Simulation summary

With PBEsol, we obtain for Pb₃BaS₄ in Cmmm (+1.6% strain applied along the [010] axis) an atomic volume of 27.5 A^3/atom.
With LDA, we obtain for Al3B2N5 in R3m an atomic volume of 8.5 A^3/atom.
Calculations on ZnCuAgGeS₄ in I4̄ with LDA yield a formation enthalpy of -0.50 eV/atom.
Calculations on HfMo3C4 in Cmmm with PET-OMat-S (machine-learned potential) yield a formation enthalpy of -0.18 eV/atom.